First-principles data

## oxygen-vacancy–hydrogen complex near the interface of an amorphous Al2O3 film on amorphous InGaZn4O7, within non-crystalline Al2O3, 0.1 Å from interface no. 1
HISS results
remark: one site in one model; the glass itself may hold the carrier; the passivant doesn't stay bonded at the defect; a nearby site is lower; a lower state of another sort isn't counted; includes a wider rearrangement of the stack; the same calculation in HSE06 missed its lab check
(+3/+1) charge transition level above the VBM of amorphous InGaZn4O7: 2.58 eV

## V_O with 2 added H near the a-HfO2/a-InGaZn4O7 interface, within non-crystalline InGaZn4O7, 1.8 Å from interface no. 1
HSE06 results
remark: one site in one model; one charge is only metastable; the glass itself may hold the carrier; its depth differs with its charge; this method missed its lab check
(+2/0) charge transition level above the VBM of amorphous InGaZn4O7: 3.14 eV